## In1 Pd1 Zr1 (P$\bar{6}$2m)
r2SCAN+rVV10 results
majority-minus-minority spin polarisation of the current: 0.0 %
Fermi velocity (RMS average): 2.82 10⁵ m/s
smallest principal plasma frequency: 0.89 eV
resistivity–MFP product: 29.8 10⁻¹⁶ Ω m²
best-axis ρλ product: 11.6 10⁻¹⁶ Ω m²
worst-axis ρλ product: 138.9 10⁻¹⁶ Ω m²

## ThB4 (P4/mbm)
PBEsol, Reuss's bound at 300 K results
Reuss lower bound on the bulk modulus at room temperature from GGA-PBEsol: 202.6 GPa

## Be1 Co1 H6 Na1 (P3m1)
GGA-PBEsol results
largest e$_{33}$ over all crystal orientations: 0.54 C/m²
d$_{h}$: 12.9 pC/N
maximum thickness-mode coupling k_t² for longitudinal bulk acoustic waves: 6.7 %
lowest eigenvalue of the piezoelectric strain tensor d$_{3jk}$ (field along polar axis 3): 2.8 pC/N
max. clamped-film piezoelectric constant e31,f: 0.66 C/m²

## Na4 Pb1 Sb2 (R$\bar{3}$m)
r2SCAN+rVV10 results
net magnetization: 0.00 Bohr magnetons per atom

## Br2 S1 W2 (Cmcm)
r2SCAN+rVV10 results
remark: or more
maximum eigenvalue of the hole effective-mass tensor: 50 m0

## β1-Cu3Al (Fm-3m)
r2SCAN+rVV10 results
density: 7.56 g cm⁻³
formation energy with respect to competing phases: 18 meV per atom
cohesive energy per atom: 4.21 eV atom⁻¹
total density of states (TDOS) at E$_{F}$: 0.26 per eV per atom

## Ba2 Cs1 Lu1 S4 (Cmmm)
r2SCAN, of the electrons alone results
optical birefringence: 0.037
optical refractive index: 2.147

## In1 Mg5 (R32)
r²SCAN results
resistivity ρ at 300 K: 8.3 μΩ-cm

## K2CrO4 (Pnma)
r2SCAN+rVV10 results
net magnetization: 0.00 Bohr magnetons per atom

## Cl1 Lu1 O1 (R$\bar{3}$m)
r²SCAN results
highest Γ-point phonon frequency without LO–TO splitting: 509 cm⁻¹
position of the strongest Raman peak between 120 and 400 cm⁻¹: 138 cm⁻¹
Raman efficiency of the most intense line between 120 and 400 cm⁻¹: 95.8 10⁻⁹ per cm and steradian
Raman efficiency summed over all non-longitudinal modes between 120 and 400 cm⁻¹: 162.1 10⁻⁹ per cm and steradian
fraction of the full spectrum's integrated Raman intensity due to the strongest line from 120 to 400 cm⁻¹: 35 %

## IrSbS (P21/c)
r²SCAN results
formation energy: -0.56 eV atom⁻¹

## La2MgO4 (I4/mmm)
DD-r2SCANH with spin-orbit coupling results
difference between the lowest direct and fundamental band gaps (E$_{dir}$ − E$_{g}$) in DD-r2SCANH: 0.10 eV

## C4 Hg1 Sr1 (P6/mmm)
r2SCAN+rVV10 results
solar-weighted absorptance of a planar surface: 51 %
−ε$_{1}$/ε$_{2}$ at 633 nm: 0.00
power reflection coefficient at 633 nm: 32 %
difference in reflectivity between polarization directions at a wavelength of 633 nm: 23 points

## C1 Cl2 N2 Zn2 (C2/m)
r2SCAN+D4 results
principal EFG component V$_{zz}$ at N: -3.66 10²¹ V/m²
asymmetry parameter of the electric field gradient at the nitrogen site: 0.10
highest ¹⁴N NQR frequency: 1.401 MHz

## Ac3 Al1 S6 (Cmc2$_{1}$)
r2SCAN, of the electrons alone, at long wavelengths results
optical refractive index: 2.223
optical birefringence: 0.040

## Lu1 Rh4 Y5 (P4/mmm)
a learned potential, which relaxed it where DFT didn't results
volume after relaxation with a machine-learning potential only: 22.02 Å3/atom
formation energy (MLIP relaxation, no DFT): -0.679 eV atom⁻¹
energy above hull after MLIP-only relaxation: 103 meV per atom

## Li1 O2 Ta1 (P6$_{3}$/mmc)
r²SCAN results
static ε$_{r}$: 17.8

## Ca3B2N4 (Pm-3m)
r²SCAN results
atomic volume: 14.1 Å3/atom

## Ge1 Ir1 Li2 Mg1 (R3m)
r²SCAN results
density: 6.83 g cm⁻³
cohesive energy per atom: 3.60 eV atom⁻¹
total density of states (TDOS) at E$_{F}$: 0.169 per eV per atom

## BaIn2P (P4/nmm), wavelength: 633, thickness: 10
r2SCAN, for the best-conducting or the mean polarisation results
remark: above a zero of ε1 at 2.69 eV that is too damped to count
lowest plasmon energy (best-conducting or mean polarization): 10.72 eV

## α-TeI
r2SCAN+rVV10 results
formation energy: -0.08 eV atom⁻¹
expt.: formation enthalpy -7.95 kJ/mol (α, 298.15 K, vapour pressure)

## H5 La2 (R$\bar{3}$m)
r2SCAN+rVV10 results
density: 5.34 g cm⁻³
formation energy with respect to competing phases: 6 meV per atom
cohesive energy per atom: 3.61 eV atom⁻¹
total density of states (TDOS) at E$_{F}$: 0.17 per eV per atom

## Ac1 Sb1 Te1 (I4/mmm)
r²SCAN results
width of the hyperbolic energy window: 1.18 eV
chroma √(a*² + b*²): 23
lightness index L*: 55
a*: 23
b* color value (+ yellow, − blue): -4
minimum plasma frequency over polarization directions: 1.69 eV

## orthorhombic CaMoO$_{3}$
GGA-PBEsol results
net magnetization: 0.00 Bohr magnetons per atom

## K2NaCu3As2 (R-3m)
r²SCAN results
formation energy: -0.32 eV atom⁻¹

## Al1 Ge1 Y1 (P$\bar{6}$m2)
r²SCAN results
density: 5.04 g cm⁻³
formation energy with respect to competing phases: 45 meV per atom
cohesive energy per atom: 4.54 eV atom⁻¹
total density of states (TDOS) at E$_{F}$: 0.16 per eV per atom

## Bi1 Mg3 N1 (Pm$\bar{3}$m), temperature: 300
Boltzmann equation in r2SCAN+rVV10 results
mean phonon thermal conductivity κ$_{ph}$ at room temperature calculated using r2SCAN with van der Waals corrections: 6.97 W/(m K)
lowest directional κ$_{L}$ at room temperature (r2SCAN, phonon BTE): 6.97 W/(m K)
anisotropy factor κ$_{lat}$(max)/κ$_{lat}$(min) at room temperature from the BTE with the r2SCAN meta-GGA: 1.00
mean relative phonon linewidth at room temperature (BTE, r2SCAN): 1.8 %
coherence fraction κ$_{C}$/(κ$_{P}$ + κ$_{C}$) at room temperature from r2SCAN BTE calculations: 4 %

## Hf1 P1 Rh6 Si3 (P$\bar{6}$m2)
r²SCAN results
density: 9.86 g cm⁻³
formation energy with respect to competing phases: 51 meV per atom
cohesive energy per atom: 6.05 eV atom⁻¹
total density of states (TDOS) at E$_{F}$: 0.41 per eV per atom

## ScHfTi2N4 (P63/mmc)
r²SCAN results
net magnetization: 0.00 Bohr magnetons per atom

## Lu2 Pd1 Ru1 (Fm$\bar{3}$m)
r²SCAN results
atomic volume: 18.9 Å3/atom

## Au1 Cs2 F1 (Cmcm)
r2SCAN+rVV10 results
formation energy with respect to competing phases: 40 meV per atom

## Ba2 Bi4 Zn3 (P4mm)
r2SCAN+rVV10, from the optical spectrum results
Drude plasma frequency: 4.63 eV